* gas-phase negative ion formation via e⁻ + CH2FCF2 → C2HF3⁻ + H, parent molecule: 1,1,2-trifluoroethyl radical: ωB97M-V//ωB97X-D3(BJ) (remark: not checked against measurements) reaction threshold energy from thermochemistry at 0 K 2.40 eV
* the gas-phase dissociative ionization e⁻ + Si(nPr)(OMe) → Si(OMe)⁺ + nPr + 2 e⁻: CCSD(T)//ωB97X-D3(BJ) (remark: not checked against measurements) reaction threshold energy from thermochemistry at 0 K 9.20 eV
* fluorinated monoclinic HfO2(-111), with 18.3 F per nm², ligand transfer F* + AlCl(CH3)2 → CH3* + AlFCl(CH3), which hands CH3 to a top Hf atom (originally bonded to 5 F and 3 O; already with 1 CH3 in place of as many F), 1.31 nm² cell: rev-vdW-DF2//r2SCAN+rVV10 (remark: r2SCAN+rVV10 missed its lab check on barriers; a higher saddle may lie on the way; a lower path may exist; a surface atom is also pulled from its site; the barrier may be largely the molecule's release from another site; the starting surface has a lower form; the surface is metastable, as it has a lower form; this method's largest rise lies between other states) Ea from the adsorbed state 1.12 eV, transition state energy with respect to the separated reactants -0.10 eV, Ea,rev (from the adsorbed products) 0.93 eV
* the gas-phase ion-pair formation e⁻ + W(CO)3 → W(CO)2⁻ + CO⁺ + e⁻: r2SCAN-D4//ωB97X-D3(BJ) (remark: not checked against measurements) reaction threshold energy from thermochemistry at 0 K 15.24 eV
* α-cristobalite SiO2(101) with 4.9 single silanols per nm², reaction O-H* + NbCl5 → O-NbCl4* + HCl (first ligand exchange), 1.63 nm² cell: r2SCAN+rVV10 vacuum-referenced highest occupied level of the unreacted slab -8.31 eV, lowest unoccupied energy level of the starting slab with respect to vacuum -1.59 eV, position of the slab's highest filled level on the vacuum scale following the reaction and release of any volatile product -8.14 eV, position of the reacted slab's lowest empty electronic state relative to E_vac after release of any product gas -5.17 eV
* Ru(0001) (clean surface), tetrakis(tert-butoxo)hafnium adsorbed on a full inhibitor layer of 3-hexyne (bound by hexyne → C6H9* + ½ H2; 3.2 per nm²), in-plane cell area 1.57 nm²: r2SCAN+rVV10 shortest Hf–H distance between the molecule and an inhibitor (Hf in the molecule, H in the inhibitor) 3.20 Å, height of the precursor's Hf relative to the undisturbed layer's topmost non-H atom 3.3 Å, net molecular charge in the adsorbed state (Bader partitioning) 0.01 e
* an isolated pair of neutral Mo and Pt atoms, lowest electronic state found: scalar-relativistic r2SCAN energy separation of the two lowest-lying electronic configurations found at an internuclear distance of 1.5 Å 0.33 eV, energy separation of the two lowest-lying electronic configurations found at an internuclear distance of 1.6 Å 0.06 eV, energy separation of the two lowest-lying electronic configurations found at an internuclear distance of 1.8 Å 0.66 eV, energy separation of the two lowest-lying electronic configurations found at an internuclear distance of 2 Å 0.47 eV, energy separation of the two lowest-lying electronic configurations found at an internuclear distance of 2.2 Å 0.26 eV
* amorphous Si3N4 with 4.3 NH2 and 4.3 NH per nm², carrying the product of Mo(cht)(CO)3 → Mo(cht)(CO)2* + CO, reaction Mo(cht)(CO)2* + H2 → MoH(CO)2(cht·H)*, 1.16 nm² cell, gas at 10 Pa: transition-state theory on r2SCAN+rVV10 (remark: not checked against measurements; a lower path may exist; its edge-sharing tetrahedra may be unusually reactive; one patch of a glass that a learned potential made; the slab has a lower form) log10(ν / s⁻¹) of the reaction out of the adsorbed state at 250 °C 10.6, common logarithm of the forward reaction rate coefficient (per second, from the adsorbed state) at 250 °C -0.6
* CaSnZn [No. 186], relaxed using the r2SCAN functional: LAK + Boltzmann transport with a constant mean free path (remark: not checked against measurements) transverse orbital magnetoresistance Δρ/ρ at Bλ = 100 T nm (averaged over three axes) 2.1 %, transverse orbital magnetoresistance Δρ/ρ at Bλ = 1000 T nm (averaged over three axes) 120 %, relative resistivity change from orbital motion in a longitudinal magnetic field, averaged over three axes at Bℓ = 100 T nm 0.27 %, relative resistivity change from orbital motion in a longitudinal magnetic field, averaged over three axes at Bℓ = 1000 T nm 6.1 %
* Sc-substituted AlN in the rocksalt structure (Sc cation-site fraction 12.5%), zero stress, one Al42Sc6N48 special quasirandom structure (SQS): LDA (remark: the same calculation in r2SCAN+rVV10 missed its lab check) relative energy with respect to the wurtzite phase 120.9 meV per formula unit
* fluorinated α-Al2O3(0001) with 15.3 F/nm², reaction Al* + 3 F* + 2 Hacnac(g) → Al vacancy + AlF(acnac)2(g) + 2 HF(g) (acnac = 4-iminopent-2-en-2-olate) at a top Al atom (originally bonded to 3 O and 3 F), 1.37 nm² slab cell: RPBE//r2SCAN+rVV10 (remark: r2SCAN+rVV10 missed its lab check on which materials etch) overall reaction energy per atom removed 2.14 eV
* otherwise H-covered Si(001)-2×1, reaction SiHCl3(g) → SiHCl2* + Cl* (dissociative adsorption) at neighbouring atoms of two dimers in one row (bare Si and bare Si), 2.36 nm² cell: r2SCAN+rVV10 TS distance between the two Si atoms that become bonded 2.77 Å, d(Cl–Si) at the TS (bond formed) 3.41 Å, TS bond length of the Si–Cl bond that is cleaved 2.09 Å, lower bound on the imaginary mode frequency at the first-order saddle point 52 cm^-1